When W<sub>2</sub>Ta [P-3m1, #164] is calculated with r2SCAN, the magnetic moment per atom is 0.00 μB per atom.
When CaPt5 [P6/mmm] is calculated with r2SCAN, the magnetic moment per atom is 0.00 μB per atom.
We ran r2SCAN on PdMg<sub>2</sub>La [Cmcm, #63] and found that its magnetic moment per atom is 0.00 μB per atom.
When InTl<sub>3</sub>BrCl<sub>3</sub> [R3m, #160] is calculated with r2SCAN+rVV10, the magnetic moment per atom is 0.00 μB per atom.